Calculated properties

Compound	Case	Method	Remark	Activation energy from the adsorbed state [eV]	Transition-state energy relative to the separated reactants [eV]	E(TS) − E(adsorbed products) [eV]
α-cristobalite SiO2(101) with a single-silanol density of 4.9 nm⁻²	reaction O-Ta(NtBu)(NEtMe)2* + H2O → O-Ta(NtBu)(NEtMe)(OH)* + HNEtMe (co-reactant's ligand exchange; following O-H* + Ta(NtBu)(NEtMe)3 → O-Ta(NtBu)(NEtMe)2* + HNEtMe; the grafted Ta is bonded to one O of the surface), cell area 1.63 nm²	HSE06-D3(BJ)//r²SCAN+rVV10	r2SCAN+rVV10 missed its lab check on barriers; a higher saddle may lie on the way; a lower path may exist; the reference surface relaxed to a lower form	0.61	-0.09	0.51